First-principles data

1. Bi2Pd3Sb (space group Cmcm): r2SCAN meta-GGA mean Pd Bader volume 19.3 Å³, mean Bi Bader volume 25.3 Å³, mean Sb Bader volume 23.1 Å³
2. Al9Co2Mg (space group P6/mmm): r2SCAN meta-GGA abs. cross section per particle volume (small sphere in water, 400–700 nm) 8.8 μm²/μm³, abs. cross section per particle volume (small sphere in water, 700–1350 nm) 4.6 μm²/μm³
3. C10H8N2S (space group P-1): r2SCAN+rVV10 electron effective mass at 6° from the normal to the ab plane 2.1 m₀, electron effective mass at 19° from [1−10] 3.3 m₀, electron effective mass at 5° from [110] 9.1 m₀
4. Ag4Sn (space group I4/m): HSE06 hybrid DFT calculated bandgap 0.00 eV
5. ZnZr4C2S (space group P-6m2): r2SCAN meta-GGA mean Bader charge on zirconium atoms 1.72 e, mean Bader charge on zinc atoms -1.04 e, mean Bader charge on carbon atoms -2.21 e, mean Bader charge on sulfur atoms -1.40 e
6. CuMg2Ba (space group Cmcm): r2SCAN meta-GGA volume per atom 27.5 Å³/atom
7. Li2UPuN4 (space group I-4m2): r2SCAN meta-GGA volume per atom 13.2 Å³/atom
8. Pd8Si2Te (space group C2/m): r2SCAN meta-GGA N(E_F) with SOC 0.33 per eV per atom